Simulation summary

Q: What does r2SCAN meta-GGA give for an O atom (bonded to 1 In and 2 Ga; 3.19 Å from the defect) at an O vacancy (charge +2; the missing O was bonded to 1 In, 2 Ga and 1 Zn; nearest metals Ga at 2.2 Å, Ga at 2.2 Å, In at 2.3 Å, Zn at 2.7 Å and In at 3.3 Å) in amorphous InGaZnO₄ (a-InGaZnO₄) (remark: not checked against measurements; a learned potential made the glass; without the cell's charged background, about 0.2 eV higher per unit of positive charge; with the core hole its sign may differ)?
A: The O 1s binding energy shift in the initial-state approximation, relative to the O mean in the pristine film is 0.20 eV and the initial-state contribution to the O 1s binding energy shift, referenced to the same atom with no defect present is 0.08 eV.

Q: What does optB88-vdW//rev-vdW-DF2 give for the reaction OH* → H* + O* on Al-terminated θ-CuAl2(001) (remark: the same calculation in rev-vdW-DF2 missed its lab check)?
A: The reaction barrier measured from the adsorbed reactant is 0.70 eV.

Task: estimate the r²SCAN+rVV10 result for ZB ZnO containing 16.7% sodium and 16.7% aluminum (cation basis) (unstressed, disorder represented by a single Zn₃₂Na₈Al₈O₄₈ quasirandom cell).
Answer: effective number of nearest neighbors of O 3.4 and average bond distance of O to its bonded neighbors 1.921 angstrom

Q: What does r²SCAN+rVV10 give for three-coordinated Si defect (2 × Si, 1 × O neighbors) near the interface of Si(001) with a SiO₂/HfO₂ stack, SiO₂ next to the Si (0.6 Å into the Si from interface 1, the upper (001) face of Si against SiO2, total charge 0, reaction: Si• + H2S → Si-SH + H) (remark: one path at one site in one model; the released atom ends up bonded, not free; more than one step, with one saddle converged; not checked against measurements)?
A: The relative energy of the transition state (zero: separated neutral dangling bond and H₂S gas molecule) is 0.64 eV.

Q: What does r²SCAN-D4//ωB97X-D3(BJ) give for the gas-phase dissociation SiH2Ph → SiHPh + H (remark: not checked against measurements)?
A: The 0 K bond dissociation energy is 3.04 eV.

Task: estimate the r2SCAN meta-GGA result for a defect pair of an O interstitial and Se on a lattice site in Si (total magnetic moment 1 μB for q = +1 and 0 μB for q = 0) (remark: such values missed their lab check).
Answer: E_rel (q = +1, from the q = 0 geometry) 0.02 eV, Huang–Rhys factor in charge state +1, starting from the geometry of charge state 0 0.60, effective phonon energy at charge +1, +1/0 configuration coordinate 28 meV, E_rel (q = 0, from the q = +1 geometry) 0.02 eV, Huang–Rhys factor in charge state 0, starting from the geometry of charge state +1 0.57 and effective phonon energy at charge 0, +1/0 configuration coordinate 27 meV

Task: estimate the ωB97M-V//r²SCAN+rVV10 result for HF on dehydrated amorphous SiO₂ with strained, exposed Si and 1.4 free OH/nm² (adsorbed without dissociation, 0.69/nm²) (remark: the same calculation in r2SCAN+rVV10 missed its lab check; one small patch, and a learned potential made the glass; the surface is metastable, as it has a lower form).
Answer: adsorption energy, defined as E(adsorbate/surface) − E(surface) − E(free adsorbate) -0.69 eV

Task: estimate the r²SCAN-D4//ωB97X-D3(BJ) result for gaseous BH3(PH3) (name: trihydrido(phosphine)boron) (remark: not checked against measurements).
Answer: first vertical ionization energy 10.87 eV and adiabatic ionization energy 9.31 eV

Q: What does a collision-limit estimate on CCSD(T)//PBE0-D3(BJ) give for the gas-phase reaction SeMe(SH) → SeMe + SH (remark: not checked against measurements)?
A: The log10(k∞,max/s⁻¹) at 200 °C is -8.8, the log10(k∞,max/s⁻¹) at 300 °C is -4.3 and the log10(k∞,max/s⁻¹) at 400 °C is -1.2.

Q: What does r2SCAN meta-GGA give for a stack of SiO2 on Si3N4 (model 2) (interface 2) (remark: one small model of the interface; the same calculation in HSE06 missed its lab check)?
A: The EV(a-Si₃N₄) − EV(a-SiO₂) is 2.38 eV and the conduction band offset, EC(a-SiO₂) − EC(a-Si₃N₄) is 0.43 eV.

Task: estimate the r²SCAN molecular dynamics result for one impact of a neutral 8 eV He atom on clean W(100) (incident along the normal, on a line that passes 1.21 Å from W at the top and 1.58 Å from W at the top, slab at 0 K) (remark: not checked against measurements; one trajectory, not a mean).
Answer: number of broken bonds remaining in the slab 0.00

Task: estimate the rev-vdW-DF2 result for NCCN_ads on molybdenum (321).
Answer: net charge of the adsorbed species by Bader analysis -2.50 e, work-function difference between the surface with and without the adsorbate, one adsorbate per 1.11 nm² 0.13 eV and ω_max of the adsorbate (harmonic) 1106 cm-1

Task: estimate the LAK ΔSCF on r²SCAN geometries result for an In atom (with a share of the trapped electrons; neighbours O at 2.09, 2.10 and 2.13 Å; nearest metal Zn at 2.59 Å; 1.66 Å from the defect) at an O vacancy (charge 0; the missing O was bonded to 1 In and 2 Zn; nearest metals In at 1.7 Å, Zn at 1.7 Å, Zn at 2.6 Å, In at 3.5 Å and In at 3.6 Å) in a-InZnO (In:Zn = 5:1) (remark: not checked against measurements; a learned potential made the glass).
Answer: ΔBE(In 3d) relative to the In mean in the defect-free film -0.65 eV

Q: What does r²SCAN+rVV10 give for a 5-layer stack of BN in Ab Bc Ca Ac Cb stacking (sites lettered from the bottom, anions in capitals) (remark: not checked against measurements)?
A: The computed bandgap is 4.62 eV.

Task: estimate the PBEsol + Landauer transport result for O_i at the Σ3 (111)[11̄0] STGB in CsCl-type NiAl (with 7.04 solute atoms per square nanometre) (remark: the same calculation in r2SCAN missed its lab check on pure metals' clean boundaries; may not be converged).
Answer: excess specific resistance relative to the clean boundary 0.215 fΩ m², areal resistance 0.894 fΩ m², mean probability of electron backscattering at the interface 49.2 % and Landauer conductance divided by cross-sectional area 0.5501 ×10¹⁵ S/m²

Task: estimate the HSE06 ΔSCF on r²SCAN geometries result for an In atom (with a share of the trapped electrons; neighbours O at 2.09, 2.10, 2.14 and 2.19 Å; nearest metal In at 2.95 Å; 3.92 Å from the defect) at interstitial H (charge -1; as a hydroxyl; nearest metals In at 2.6 Å, In at 2.6 Å, Zn at 2.7 Å, In at 2.7 Å and In at 2.9 Å) in amorphous In-Zn oxide (In:Zn = 1:1) (remark: not checked against measurements; a learned potential made the glass; it may ionize in a larger cell; metals trap two of the electrons, and in HSE06 such forms are almost never as stable as charge +1; without the cell's charged background, about 0.2 eV higher per unit of positive charge).
Answer: ΔBE(In 3d) relative to the In mean in the defect-free film -0.10 eV